transition-state theory on HSE06-D3(BJ)//r2SCAN+rVV10 predicts that GaCl3 adsorbed on amorphous SiO2 with 4.1 OH per nm² (1.45 nm² cell) (remark: not checked against measurements; one patch of a glass that a learned potential made; the slab has a lower form) has an Arrhenius parameter Ea of molecular desorption at 250 °C of 1.26 eV, a lg(k_des/s⁻¹), molecular desorption, T = 150 °C of 1.8, a lg(k_des/s⁻¹), molecular desorption, T = 250 °C of 4.7, a lg(k_des/s⁻¹), molecular desorption, T = 350 °C of 6.7 and a lg(k_des/s⁻¹), molecular desorption, T = 450 °C of 8.1.
transition-state theory on HSE06-D3(BJ)//r2SCAN+rVV10 predicts that bis(ethylcyclopentadienyl)ruthenium adsorbed on a full inhibitor layer of 2,2,6,6-tetramethyl-3,5-heptanedione (enol) (bound by Hthd + NH2* → C11H19O2* + NH3; 1.7 per nm²) on NH2/NH-terminated amorphous Si3N4 (4.3 NH2/nm², 4.3 NH/nm²) (1.16 nm² surface unit cell) (remark: not checked against measurements; one patch of a glass that a learned potential made; the slab has a lower form; with estimated vibrations) has an Arrhenius parameter Ea of molecular desorption at 250 °C of 0.69 eV, a lg(k_des/s⁻¹), molecular desorption, T = 150 °C of 10.0, a lg(k_des/s⁻¹), molecular desorption, T = 250 °C of 11.6 and a lg(k_des/s⁻¹), molecular desorption, T = 350 °C of 12.6.